Calculated properties

TASK predicts that the (101) surface of NaAlH4 (space group I41/a) (13.5 Å film) (remark: doubtful: the result may have an error that comes from the set-up or the analysis) has a theoretical band gap of 6.16 eV.
HISS gives a (010) slab of Al4Ni2ScCa (space group Amm2) (4.0 Å thick film) a theoretical band gap of 0.00 eV.
DFT (r2SCAN) predicts that the (100) surface of MgYAl4 (space group Immm) (6.7 Å film) has a theoretical band gap of 0.00 eV.
hybrid DFT (HSE06) predicts that a sheet of Ge2SeTe (space group Pmc21) (3 layers) (remark: doubtful: the cells may differ in a second way, such as a distortion that only some of them made, so their differences needn't come from the stated change) has a theoretical band gap of 0.64 eV.
HISS gives a (100) slab of Nb2Ta2Ti (space group C2/m) (6.7 Å thick film) a theoretical band gap of 0.00 eV.
DFT-PBEsol gives Sr2Au2Bi (space group Cmmm) a theoretical band gap of 0.00 eV.
HLE17 predicts that AgPdF4 (space group P2_1/c) (remark: doubtful: a missing or small moment may come from starting with too little spin, or none) has a theoretical band gap of 0.00 eV.
hybrid DFT (HSE06) gives a film, in (100) orientation, of TiSc4As5 (roughly 8 Å in thickness, a {310} face of the cubic parent, outermost scandium substituted with magnesium) a theoretical band gap of 0.00 eV.
HISS gives the (001) surface of ScBiO3 (space group P21/c) (3.8 Å film) a theoretical band gap of 5.70 eV.
HISS gives a (11-20) slab of RhTi2N (space group R-3m) (8.7 Å thick film) a theoretical band gap of 0.00 eV.
evGW0@PBEsol gives ordered Al1.25Ga0.75NP (space group P1) a theoretical band gap of 1.16 eV.
DFT-PBEsol gives a (010) slab of BiLa6Se5 (space group C2/m) (19.5 Å thick film) a theoretical band gap of 0.00 eV.